Calculated properties

compound  symmetry  theory  result
C₃H₅CdNO₂S  P2₁2₁2₁, orthorhombic  r2SCAN+rVV10  stiffness matrix element C$_{44}$ 12.9 GPa; stiffness matrix element C$_{55}$ 15.9 GPa; stiffness matrix element C$_{66}$ 26.2 GPa
Ti$_{6}$C$_{3}$O$_{2}$N  C2/m  DFT-r2SCAN  stiffness matrix element C$_{44}$ 174 GPa; stiffness matrix element C$_{55}$ 174 GPa; stiffness matrix element C$_{66}$ 170 GPa; stiffness matrix element C$_{15}$ -7.3 GPa; stiffness matrix element C$_{25}$ 10.3 GPa; stiffness matrix element C$_{35}$ -0.9 GPa
C$_{7}$H$_{14}$ClNS$_{2}$Sn  P-1  r2SCAN+rVV10  stiffness matrix element C$_{24}$ -0.6 GPa; stiffness matrix element C$_{25}$ -0.6 GPa; stiffness matrix element C$_{26}$ -1.7 GPa; stiffness matrix element C$_{34}$ -4.8 GPa; stiffness matrix element C$_{35}$ -0.1 GPa; stiffness matrix element C$_{36}$ 2.1 GPa
Y$_{4}$Ag$_{3}$In$_{2}$  C2/m  DFT-r2SCAN  stiffness matrix element C$_{44}$ 36.0 GPa; stiffness matrix element C$_{55}$ 14.1 GPa; stiffness matrix element C$_{66}$ 31.4 GPa; stiffness matrix element C$_{15}$ -3.9 GPa; stiffness matrix element C$_{25}$ -3.0 GPa; stiffness matrix element C$_{35}$ -4.9 GPa